Simulation summary

TiTa3Nb2 (space group Cmmm, orthorhombic), (110) face
functional: PBEsol
E_vac − EF: 4.0 eV

ZrCuCd (space group P4/nmm, tetragonal), (001) face
functional: r2SCAN
E_vac − EF: 3.6 eV

YAgSb2 (space group P4/nmm, tetragonal), (112) face
functional: r2SCAN
E_vac − EF: 4.5 eV

Ti4N5 (space group I4/m, tetragonal), (100) face
functional: PBEsol
E_vac − EF: 4.3 eV

CsCl-type ZrZn, (310) face
functional: LDA
E_vac − EF: 4.1 eV

Ca2InN (space group Cmcm, orthorhombic), (021) face
functional: LDA
E_vac − EF: 2.8 eV

Nb3Al2N (space group P4_132, cubic), (310) face
functional: r2SCAN
E_vac − EF: 4.1 eV

Er3Rh3Ga8 (space group Immm), (001) surface
functional: r2SCAN
E_vac − EF: 4.1 eV

HfPtZn (space group Pnma), (110) surface
functional: PBEsol
E_vac − EF: 4.2 eV

Rh2NbIn (space group Fm-3m), (110) surface
functional: r²SCAN+rVV10
E_vac − EF: 4.5 eV

CeTmRu (space group Pnma, orthorhombic), (010) face
functional: r2SCAN
E_vac − EF: 3.1 eV

TaRh (space group P4/mmm, tetragonal), (101) face
functional: r2SCAN
E_vac − EF: 4.4 eV